According to mBJ, calcium zirconium hafnium oxide (Ca2ZrHfO6) [Fm-3m, #225] (in the unit cell of Sr2ZrHfO6) has an electron effective mass of 0.66 m0.